DFT results

According to HSE06 on r2SCAN+rVV10 geometries, tetragonal (P42/nmc) HfO2 with Tb on 12.5% of the cation sites and compensating vacancies on 3.12% of the O sites (stress-free, one quasi-random Hf28Tb4O62 cell) (remark: the same calculation in r2SCAN+rVV10 missed its lab check; the tetragonal cell is distorted, and is tetragonal only on average) has an energy relative to the polar Pca21 phase of -11.3 meV per formula unit.
According to HSE06 on r2SCAN+rVV10 geometries, Ti:Hf0.25Zr0.75O2 in the antipolar Pbca phase, 3.12 cation% Ti (relaxed lattice parameters and positions (zero stress), one Zr24Hf7TiO64 SQS, no configurational averaging) (remark: not checked against measurements) has an energy relative to the polar Pca21 phase of -6.5 meV per formula unit.
At the DFT (PBEsol) level, europium-doped Hf0.5Zr0.5O2, monoclinic P21/c polymorph, 6.25% cation-site substitution, 1.56% of O sites vacant as compensation (relaxed lattice parameters and positions (zero stress), one Hf15Zr15Eu2O63 SQS, no configurational averaging) (remark: not checked against measurements) shows an energy relative to the polar Pca21 phase of -40.6 meV per formula unit.
At the DFT-LDA level, antipolar o-Hf0.5Zr0.5O2 (Pbca) with 12.5% Tm cation substitution compensated by 3.12% vacancies on the O sublattice (relaxed lattice parameters and positions (zero stress), one Hf14Zr14Tm4O62 SQS, no configurational averaging) (remark: not checked against measurements) shows an energy relative to the polar Pca21 phase of -0.2 meV per formula unit.
At the DFT (r2SCAN) level, europium-doped HfO2, monoclinic P21/c polymorph, 12.5% cation-site substitution, 3.12% of O sites vacant as compensation (relaxed lattice parameters and positions (zero stress), one Hf28Eu4O62 SQS, no configurational averaging) (remark: not checked against measurements) shows an energy relative to the polar Pca21 phase of -30.5 meV per formula unit.
According to HSE06 on r2SCAN+rVV10 geometries, t-phase HfO2 (space group P42/nmc) with 3.12 cation% Ca and 6.25 cation% Nb (relaxed lattice parameters and positions (zero stress), one Hf29Nb2CaO64 SQS, no configurational averaging) (remark: the same calculation in r2SCAN+rVV10 missed its lab check; the tetragonal cell is distorted, and is tetragonal only on average) has an energy relative to the polar Pca21 phase of 45.3 meV per formula unit.
According to HSE06 on r2SCAN+rVV10 geometries, HfO2:Mg,Nb (6.25 and 12.5 cat%, respectively) in the monoclinic P21/c phase (relaxed lattice parameters and positions (zero stress), one Hf26Nb4Mg2O64 SQS, no configurational averaging) (remark: not checked against measurements) has an energy relative to the polar Pca21 phase of -81.8 meV per formula unit.
At the DFT (r2SCAN) level, t-phase (P42/nmc) Hf0.5Zr0.5O2 with Sr dopants on 3.12% of cation sites and both compensating (1.56%) and uncompensated (1.56%) vacancies on the O sublattice (relaxed lattice parameters and positions (zero stress), one Zr16Hf15SrO62 SQS, no configurational averaging) (remark: the same calculation in r2SCAN+rVV10 missed its lab check; the tetragonal cell is distorted, and is tetragonal only on average) shows an energy relative to the polar Pca21 phase of 24.2 meV per formula unit.
According to DFT-LDA, Ge:Hf0.75Zr0.25O2 in the antipolar Pbca phase, 6.25 cation% Ge (relaxed lattice parameters and positions (zero stress), one Hf23Zr7Ge2O64 SQS, no configurational averaging) (remark: not checked against measurements) has an energy relative to the polar Pca21 phase of -0.8 meV per formula unit.
According to HSE06 on r2SCAN+rVV10 geometries, non-polar orthorhombic (Pbcn) HfO2 with Y on 6.25% of the cation sites and W on 3.12% of the cation sites (stress-free, one quasi-random Hf29Y2WO64 cell) (remark: not checked against measurements) has an energy relative to the polar Pca21 phase of -6.6 meV per formula unit.
According to HSE06 on r2SCAN+rVV10 geometries, antipolar orthorhombic (Pbca) Hf0.5Zr0.5O2 with Al on 6.25% of the cation sites and H on 3.12% of the anion sites (stress-free, one quasi-random Hf15Zr15Al2O62H2 cell) (remark: not checked against measurements) has an energy relative to the polar Pca21 phase of 9.2 meV per formula unit.
According to DFT-LDA, aluminum-doped Hf0.75Zr0.25O2, monoclinic P21/c polymorph, 12.5% cation-site substitution, 3.12% of O sites vacant as compensation (relaxed lattice parameters and positions (zero stress), one Hf21Zr7Al4O62 SQS, no configurational averaging) (remark: not checked against measurements) has an energy relative to the polar Pca21 phase of -51.3 meV per formula unit.
According to DFT (PBEsol), P21/c ZrO2 with Al on 12.5% of the cation sublattice, compensating vacancies on 3.12% of the O sublattice and the dopants on neighbouring sites in a cluster (no applied stress or strain, modeled with a Zr28Al4O62 cell) (remark: not checked against measurements) has an energy relative to the polar Pca21 phase of -39.4 meV per formula unit.
At the DFT (PBEsol) level, tetragonal (P42/nmc) ZrO2 with C on 1.56% of the anion sites and compensating vacancies on 1.56% of the O sites (stress-free, Zr32CO62 cell) (remark: the same calculation in r2SCAN+rVV10 missed its lab check) shows an energy relative to the polar Pca21 phase of 2.3 meV per formula unit.
At the r2SCAN+rVV10 level, HfO2 + 3.12 at.% Mg + 3.12 at.% W (cation basis), orthorhombic Pbca, antipolar (relaxed lattice parameters and positions (zero stress), one Hf30MgWO64 SQS, no configurational averaging) (remark: not checked against measurements) shows an energy relative to the polar Pca21 phase of -19.3 meV per formula unit.
According to DFT (PBEsol), C-doped tetragonal (P42/nmc) HfO2 with C on 3.12% of anion sites and charge-compensating O vacancies on 3.12% of O sites (no applied stress or strain, modeled with a Hf32C2O60 cell) (remark: the same calculation in r2SCAN+rVV10 missed its lab check; the tetragonal cell is distorted, and is tetragonal only on average) has an energy relative to the polar Pca21 phase of -6.7 meV per formula unit.